| formula | symmetry | functional | formation energy [eV/atom] |
|---|---|---|---|
| C8H10O4 | P21, #4 | r²SCAN+D3(BJ) | -0.4 |
| ordered SrCd0.5Zn0.5OSe | P3m1, #156 | DFT (r2SCAN) | -1.9 |